DFT results

r²SCAN predicts that an In atom (bonded to 4 O; to 5 O without the defect; 2.44 Å from the defect) at an O vacancy holding two H (charge 0; as two H on metals; the missing O was bonded to 2 In and 1 Ga; nearest metals Ga at 1.7 Å, In at 2.0 Å, In at 2.4 Å, Ga at 3.3 Å and Zn at 3.8 Å) in InGaZnO4 in a low-density amorphous state at 4.75 g/cm³ (remark: such values missed their lab check, which had only other elements; a learned potential made the glass) has a ¹¹⁵In NQCC (C_Q) of -408 MHz and a η (EFG) of 0.80.

PBEsol ΔSCF on r²SCAN+rVV10 geometries predicts that a Hf atom (in C8H22HfN3; bonded to 3 N, and to 2 O of the surface) of the adsorbed product of the step O-Hf(NEt2)3* + NH3 → O-Hf(NH2)(NEt2)2* + HNEt2 (earlier: Hf(NEt2)4 binds at O-H and loses NEt2 as HNEt2) on SiO2(101) (α-cristobalite, single SiOH: 4.9 nm⁻²) (coverage 0.61 per nm²) (remark: not checked against measurements; the product may have lower forms; less sure for a transition metal in a compound) has a core-level Hf 4f7/2 binding-energy shift (relative to Hf bonded to 4 N in gaseous Hf(NEt2)4) of 0.91 eV.